Relaxed structures from a DFT study of interstitial O at the P core of the 30° Shockley partial in InP (F-43m)

They can include metastable forms and reference structures, such as a clean host or a free molecule. Learned potentials proposed many of the starting structures, and made any amorphous part.

The defect in the dipole's cell (In288OP288), relaxed in r2SCAN:
577
Lattice="22.3452 -20.4671 0.9988 21.172 20.4671 -0.9253 0 0 16.707" pbc="T T T"
P 13.002 9.778 -0.407
In 27.55 7.223 -0.255
P 27.516 9.781 -0.254
In 15.43 10.624 -0.275
In 29.91 10.652 -0.343
P 17.893 6.386 -0.229
P 25.144 6.377 -0.195
In 20.313 7.226 -0.192
P 20.285 9.782 -0.206
In 22.699 10.629 -0.201
P 15.465 13.187 -0.248
P 22.702 13.186 -0.159
In 17.888 14.039 -0.169
In 25.107 14.039 -0.194
In 25.219 3.821 -0.136
P 17.962 16.597 -0.074
P 25.132 16.594 -0.11
In 15.84 0.439 0.037
In 22.943 0.416 0.022
In 20.383 17.469 -0.05
In 27.999 -2.979 0.234
P 13.492 -0.481 0.174
In 13.548 -3.031 0.285
P 30.53 -7.231 0.39
P 32.975 -3.743 0.368
In 11.186 -6.546 0.487
In 32.949 -6.323 0.483
P 11.214 -4.022 0.493
P 8.745 -7.269 0.623
In 6.342 -2.985 0.767
In 35.415 -2.93 0.85
P 6.345 -0.437 0.976
In 4.018 0.475 1.036
P 42.955 -0.44 1.111
In 40.561 0.422 1.172
P 35.617 -0.398 1.281
P 4.385 3.009 1.262
In 6.831 3.857 1.329
P 6.912 6.408 1.431
In 35.924 3.882 1.519
P 35.97 6.433 1.557
In 9.363 7.193 1.601
P 11.888 2.927 1.729
P 33.519 3.126 1.69
In 31.145 7.29 1.703
P 31.13 9.838 1.73
In 11.793 10.669 1.661
P 9.925 -0.6 1.817
In 14.298 3.827 1.842
P 14.241 6.383 1.76
P 28.762 6.389 1.828
In 16.666 7.227 1.849
P 16.653 9.784 1.823
In 26.31 10.624 1.842
P 19.181 2.976 1.949
In 28.826 3.827 1.888
P 21.523 6.376 1.903
In 23.935 7.222 1.894
P 23.902 9.778 1.885
In 19.073 10.631 1.881
P 19.092 13.189 1.922
P 26.301 13.18 1.88
In 21.506 14.044 1.939
P 31.264 -0.455 1.979
P 26.427 2.971 1.957
In 21.595 3.822 1.966
P 21.563 16.601 2.034
In 23.972 17.471 2.008
P 24.177 -0.44 2.106
In 19.346 0.427 2.127
In 26.578 0.416 2.07
P 16.945 -0.428 2.178
In 12.215 0.426 2.198
P 19.524 -17.485 2.3
In 21.929 -16.619 2.255
P 22.005 -14.061 2.337
In 24.419 -13.208 2.344
In 21.998 -6.392 2.336
P 21.932 -3.837 2.258
In 17.101 -2.982 2.292
In 24.345 -2.991 2.268
In 33.507 0.66 2.333
In 17.2 -13.196 2.397
P 17.205 -10.642 2.423
P 24.445 -10.65 2.371
In 19.612 -9.795 2.373
In 26.866 -9.804 2.416
P 19.587 -7.239 2.352
P 26.857 -7.246 2.383
In 14.757 -6.406 2.443
P 14.707 -3.85 2.399
P 29.234 -3.84 2.355
In 31.653 -2.952 2.393
In 29.28 -6.397 2.458
In 9.917 -3.1 2.483
P 31.728 -10.695 2.557
In 12.376 -9.82 2.562
P 12.361 -7.268 2.605
P 34.163 -7.222 2.599
In 7.53 -6.448 2.724
In 36.597 -6.402 2.828
P 7.534 -3.898 2.797
P 36.657 -3.843 2.921
In 7.784 0.447 2.91
In 39.102 -3.011 3.021
P 2.941 -0.438 3.139
P 39.366 -0.463 3.243
In 0.558 0.437 3.181
In 36.975 0.369 3.351
P 8.113 2.954 3.399
P 37.095 2.953 3.57
In 10.581 3.733 3.748
P 10.579 6.314 3.727
In 34.774 7.264 3.662
In 32.378 3.986 3.805
P 32.343 6.516 3.795
In 12.998 7.212 3.831
P 13.005 9.786 3.771
In 29.926 10.656 3.834
P 17.887 6.375 3.949
In 27.556 7.236 3.918
P 27.524 9.793 3.921
In 15.43 10.635 3.902
P 15.455 13.198 3.929
P 15.528 2.97 3.966
P 30.034 2.968 3.964
In 17.954 3.818 4.024
In 25.218 3.823 4.037
P 25.151 6.38 3.979
In 20.307 7.222 3.986
P 20.286 9.78 3.971
In 22.699 10.632 3.977
P 22.712 13.191 4.017
In 17.88 14.04 4.012
In 25.121 14.049 3.984
In 30.124 0.388 4.107
P 22.815 2.971 4.061
P 17.941 16.597 4.117
P 25.179 16.611 4.071
In 20.36 17.463 4.133
P 27.734 -0.452 4.196
P 20.584 -0.437 4.199
In 15.679 0.426 4.239
In 22.977 0.42 4.184
P 23.116 -17.472 4.346
In 20.723 -2.989 4.34
In 18.313 -16.632 4.397
In 25.534 -16.605 4.355
P 25.623 -14.049 4.441
In 20.795 -13.211 4.43
P 23.211 -7.243 4.431
In 18.382 -6.397 4.443
P 18.322 -3.843 4.37
P 25.567 -3.845 4.374
In 27.986 -2.994 4.417
P 13.252 -0.44 4.386
P 18.389 -14.069 4.471
In 28.047 -13.197 4.51
P 20.815 -10.651 4.459
P 28.088 -10.637 4.52
In 16.004 -9.804 4.521
In 23.229 -9.8 4.456
P 15.981 -7.253 4.511
In 25.63 -6.4 4.46
P 32.989 -3.731 4.543
In 13.477 -2.99 4.469
P 13.604 -10.659 4.615
In 30.521 -9.8 4.625
P 30.534 -7.226 4.566
In 11.116 -6.361 4.666
In 32.953 -6.315 4.658
P 11.057 -3.771 4.673
P 8.735 -7.258 4.802
In 6.418 -3 4.929
In 35.455 -2.972 5.022
P 6.692 -0.44 5.065
In 33.592 0.652 5.132
In 4.26 0.437 5.17
P 42.867 -0.445 5.311
In 40.479 0.426 5.381
P 4.431 2.991 5.424
P 35.837 -0.474 5.486
In 6.869 3.831 5.482
P 6.926 6.391 5.594
In 35.95 3.887 5.675
P 35.979 6.435 5.735
In 9.36 7.211 5.785
In 11.795 10.674 5.838
P 11.837 2.885 5.921
P 33.561 3.103 5.863
P 14.228 6.358 5.942
In 31.139 7.295 5.902
P 31.128 9.839 5.914
In 14.271 3.794 6.026
In 28.814 3.831 6.03
P 28.756 6.391 6.001
In 16.656 7.215 6.025
P 16.648 9.776 5.997
In 26.311 10.62 6.018
P 19.194 2.975 6.123
P 26.418 2.97 6.13
In 21.605 3.822 6.142
P 21.527 6.377 6.078
In 23.939 7.221 6.067
P 23.903 9.777 6.061
In 19.07 10.625 6.056
P 19.094 13.183 6.094
P 26.299 13.175 6.063
In 21.507 14.043 6.111
P 31.469 -0.382 6.183
P 21.569 16.601 6.201
In 23.976 17.478 6.17
P 16.986 -0.44 6.278
P 24.153 -0.445 6.296
In 19.376 0.426 6.265
In 26.542 0.416 6.27
In 21.911 -16.614 6.438
P 21.932 -3.84 6.441
In 17.108 -2.993 6.445
In 24.343 -2.994 6.448
P 19.504 -17.482 6.48
P 21.996 -14.056 6.517
In 24.409 -13.196 6.525
P 24.445 -10.638 6.549
P 19.589 -7.241 6.534
In 21.998 -6.394 6.516
P 14.718 -3.867 6.521
P 29.26 -3.816 6.529
In 17.208 -13.196 6.572
P 17.208 -10.643 6.604
In 19.615 -9.796 6.553
In 26.867 -9.791 6.599
P 26.866 -7.232 6.562
In 14.764 -6.42 6.597
In 29.292 -6.379 6.634
In 31.682 -2.907 6.569
In 12.107 0.401 6.559
P 31.728 -10.683 6.735
In 12.377 -9.834 6.696
P 12.366 -7.285 6.686
P 34.161 -7.219 6.776
In 7.527 -6.451 6.911
In 9.926 -3.098 6.898
In 36.595 -6.404 7.018
P 7.529 -3.904 7.01
P 36.645 -3.847 7.129
In 39.083 -2.996 7.211
P 2.989 -0.427 7.221
In 0.596 0.438 7.296
In 7.672 0.453 7.273
P 39.303 -0.445 7.471
In 36.913 0.451 7.609
P 8.084 2.972 7.593
P 9.931 -0.626 7.745
P 37.094 3.006 7.763
In 34.764 7.265 7.835
In 10.558 3.746 7.937
P 10.573 6.325 7.905
P 13.006 9.789 7.947
In 32.362 3.901 7.954
P 32.351 6.455 7.963
In 12.995 7.217 8.008
In 29.91 10.64 8.015
P 15.558 2.974 8.135
P 29.996 3 8.13
P 17.895 6.387 8.124
In 27.55 7.218 8.099
P 20.285 9.783 8.148
P 27.514 9.776 8.099
In 15.434 10.63 8.079
P 15.467 13.191 8.106
In 30.177 0.453 8.212
P 22.814 2.969 8.243
In 17.972 3.836 8.193
In 25.22 3.819 8.218
P 25.143 6.375 8.159
In 20.314 7.227 8.161
In 22.698 10.629 8.153
P 22.7 13.185 8.196
In 17.89 14.041 8.185
In 25.106 14.036 8.161
P 25.13 16.592 8.249
P 27.784 -0.435 8.344
P 17.963 16.598 8.281
In 20.385 17.469 8.307
P 20.552 -0.434 8.385
In 15.867 0.442 8.375
In 22.953 0.416 8.373
P 23.129 -17.473 8.509
In 25.55 -16.609 8.511
P 18.31 -3.84 8.543
In 20.714 -2.986 8.516
P 13.532 -0.488 8.475
In 18.323 -16.62 8.586
P 25.627 -14.053 8.606
In 20.796 -13.205 8.613
P 20.818 -10.646 8.639
In 23.231 -9.795 8.636
P 23.217 -7.238 8.61
In 18.373 -6.396 8.619
In 25.634 -6.39 8.637
P 25.578 -3.835 8.551
In 13.557 -3.043 8.63
In 27.999 -2.98 8.588
P 18.391 -14.06 8.654
In 28.054 -13.214 8.676
P 28.089 -10.65 8.694
In 15.992 -9.808 8.697
P 15.969 -7.253 8.684
P 30.529 -7.227 8.744
P 32.975 -3.742 8.722
P 13.584 -10.649 8.785
In 30.516 -9.799 8.804
In 11.18 -6.578 8.822
In 32.949 -6.321 8.837
P 11.234 -4.061 8.815
P 8.739 -7.284 8.978
In 6.345 -3.004 9.105
In 35.415 -2.929 9.205
P 6.393 -0.442 9.271
In 4.058 0.473 9.371
P 42.953 -0.441 9.47
In 40.56 0.424 9.53
P 35.615 -0.397 9.637
P 4.403 3.008 9.609
In 6.855 3.838 9.672
P 6.918 6.394 9.78
In 35.923 3.882 9.874
P 35.968 6.434 9.913
P 9.981 -0.641 9.991
P 33.517 3.126 10.045
In 9.358 7.209 9.969
In 11.795 10.673 10.017
P 11.896 2.922 10.06
P 14.245 6.382 10.114
In 31.144 7.284 10.058
P 31.13 9.831 10.088
In 14.309 3.825 10.191
In 28.825 3.825 10.243
P 28.76 6.386 10.183
In 16.67 7.229 10.203
In 23.938 7.225 10.247
P 16.655 9.786 10.177
P 23.905 9.782 10.239
In 19.076 10.633 10.236
In 26.313 10.628 10.194
P 26.309 13.185 10.234
P 31.262 -0.455 10.334
P 19.188 2.977 10.303
P 26.426 2.97 10.311
In 21.6 3.825 10.32
P 21.526 6.379 10.257
P 19.094 13.191 10.276
In 21.509 14.046 10.294
In 26.578 0.415 10.426
P 21.568 16.603 10.39
In 23.978 17.473 10.364
P 16.977 -0.435 10.509
P 24.177 -0.44 10.464
In 12.255 0.412 10.466
In 19.369 0.429 10.475
In 21.927 -16.618 10.61
P 21.931 -3.836 10.613
In 17.124 -2.989 10.634
In 24.345 -2.99 10.623
P 19.523 -17.484 10.655
P 22.002 -14.06 10.692
In 24.416 -13.206 10.699
P 24.443 -10.648 10.726
In 19.61 -9.795 10.728
P 19.586 -7.239 10.708
P 26.856 -7.243 10.738
In 21.997 -6.391 10.691
P 14.738 -3.871 10.725
P 29.233 -3.839 10.71
In 31.652 -2.952 10.748
In 33.506 0.659 10.688
In 17.198 -13.197 10.752
P 17.203 -10.642 10.778
In 26.863 -9.801 10.772
In 14.771 -6.425 10.783
In 29.279 -6.396 10.814
In 9.963 -3.117 10.789
P 31.727 -10.684 10.914
In 12.384 -9.854 10.903
P 12.383 -7.31 10.921
P 34.163 -7.219 10.953
In 7.537 -6.435 11.076
P 7.562 -3.882 11.141
In 36.598 -6.4 11.182
In 7.831 0.434 11.195
P 36.657 -3.842 11.275
In 39.103 -3.01 11.375
P 2.969 -0.436 11.475
In 0.58 0.437 11.527
P 39.365 -0.462 11.598
In 36.974 0.371 11.707
P 8.134 2.938 11.743
P 37.094 2.956 11.927
In 34.774 7.264 12.02
In 10.597 3.73 12.086
P 10.583 6.312 12.078
P 13.006 9.786 12.124
In 32.377 3.986 12.16
P 32.343 6.515 12.15
In 13 7.213 12.183
In 29.923 10.659 12.189
P 15.534 2.969 12.316
P 30.033 2.968 12.319
P 17.89 6.377 12.304
P 25.151 6.381 12.333
In 20.31 7.225 12.34
In 27.555 7.237 12.273
P 20.29 9.783 12.325
P 27.524 9.794 12.275
In 15.431 10.636 12.255
In 22.704 10.636 12.331
P 15.456 13.199 12.283
In 25.129 14.056 12.337
P 22.815 2.972 12.417
In 17.958 3.821 12.376
In 25.217 3.824 12.392
P 22.72 13.196 12.372
In 17.881 14.041 12.366
P 25.195 16.619 12.425
In 22.976 0.421 12.543
In 30.123 0.388 12.462
P 17.943 16.598 12.47
In 20.362 17.464 12.486
P 13.297 -0.47 12.64
P 27.733 -0.451 12.552
P 20.582 -0.436 12.561
In 15.712 0.423 12.555
P 23.124 -17.473 12.695
In 25.542 -16.608 12.701
P 18.322 -3.84 12.728
P 25.564 -3.844 12.731
In 20.724 -2.987 12.697
In 18.312 -16.63 12.752
P 18.387 -14.067 12.828
P 25.625 -14.051 12.791
In 20.793 -13.209 12.786
P 20.812 -10.649 12.815
In 23.226 -9.799 12.811
P 23.209 -7.241 12.787
In 18.381 -6.395 12.799
In 25.628 -6.399 12.815
In 13.523 -3.019 12.793
In 27.984 -2.994 12.773
In 28.049 -13.201 12.857
P 28.089 -10.64 12.87
In 16.003 -9.804 12.878
P 15.979 -7.252 12.868
P 30.534 -7.225 12.921
P 11.128 -3.866 12.927
P 32.989 -3.731 12.897
P 13.603 -10.659 12.975
In 30.52 -9.799 12.985
In 11.144 -6.438 12.978
In 32.953 -6.315 13.013
P 8.737 -7.252 13.157
In 6.432 -2.982 13.266
In 35.455 -2.972 13.375
P 6.735 -0.429 13.394
In 4.288 0.434 13.509
In 33.592 0.653 13.487
P 42.878 -0.444 13.656
In 40.488 0.427 13.731
P 35.836 -0.474 13.84
P 4.434 2.989 13.772
In 6.87 3.83 13.823
P 6.929 6.39 13.937
In 35.949 3.892 14.032
P 35.978 6.441 14.095
In 9.368 7.195 14.148
P 11.839 2.866 14.25
P 33.562 3.104 14.217
In 11.794 10.671 14.193
P 14.228 6.36 14.295
In 31.139 7.298 14.256
P 31.129 9.843 14.268
In 14.267 3.799 14.372
In 28.813 3.832 14.385
P 21.53 6.38 14.432
P 28.756 6.393 14.355
In 16.657 7.215 14.379
In 23.942 7.228 14.421
P 16.649 9.776 14.35
P 23.912 9.787 14.415
In 19.071 10.626 14.41
In 26.321 10.638 14.372
P 19.095 13.185 14.447
P 26.32 13.199 14.416
P 31.469 -0.382 14.536
P 19.191 2.977 14.479
P 26.417 2.971 14.484
In 21.604 3.825 14.497
In 21.509 14.045 14.464
In 23.98 17.485 14.52
P 16.964 -0.434 14.637
In 19.361 0.427 14.624
In 26.54 0.417 14.625
P 21.573 16.604 14.553
P 24.15 -0.444 14.654
P 19.508 -17.482 14.831
In 21.916 -16.615 14.788
P 21.927 -3.838 14.8
In 17.107 -2.986 14.803
In 24.339 -2.994 14.804
In 12.277 0.383 14.828
P 21.998 -14.057 14.868
In 17.206 -13.192 14.929
In 24.412 -13.197 14.876
P 24.446 -10.64 14.901
In 19.612 -9.793 14.909
P 19.584 -7.237 14.893
P 26.866 -7.234 14.914
In 21.995 -6.393 14.872
P 14.714 -3.859 14.884
P 29.26 -3.816 14.883
In 31.682 -2.907 14.923
P 17.204 -10.637 14.963
In 26.868 -9.794 14.951
In 14.761 -6.416 14.953
In 29.292 -6.379 14.989
P 31.73 -10.694 15.089
In 12.379 -9.828 15.059
P 12.362 -7.279 15.053
P 34.161 -7.222 15.129
In 10.024 -3.264 15.123
In 7.546 -6.404 15.268
O 10.569 -1.195 15.334
In 36.594 -6.405 15.372
P 7.569 -3.831 15.362
P 36.645 -3.848 15.482
In 39.083 -2.996 15.564
P 3.001 -0.421 15.564
In 0.603 0.437 15.643
In 7.584 0.447 15.672
P 39.306 -0.445 15.819
In 36.916 0.451 15.961
P 8.03 2.987 15.955
P 37.096 3.005 16.115
In 34.762 7.277 16.195
P 9.975 -0.044 16.342
In 10.536 3.659 16.291
In 32.363 3.904 16.308
P 10.572 6.271 16.254
P 32.351 6.458 16.316
In 12.979 7.202 16.361
P 15.545 2.974 16.488
P 29.997 3.002 16.483
In 17.961 3.833 16.547
In 30.178 0.454 16.566
P 22.812 2.969 16.597
P 20.538 -0.432 16.743
P 27.785 -0.435 16.697
P 23.131 -17.474 16.86
In 18.325 -16.621 16.937
In 25.552 -16.611 16.861
P 18.297 -3.833 16.908
P 25.578 -3.837 16.904
In 20.704 -2.984 16.874
P 18.393 -14.06 17.007
P 25.629 -14.054 16.956
In 20.799 -13.206 16.965
In 28.057 -13.217 17.023
P 28.091 -10.652 17.044
P 20.82 -10.647 16.992
In 23.232 -9.797 16.989
P 15.958 -7.24 17.048
P 23.217 -7.24 16.963
In 18.366 -6.39 16.977
In 25.635 -6.393 16.99
In 15.988 -9.797 17.056
P 13.578 -10.633 17.153
In 30.519 -9.805 17.156
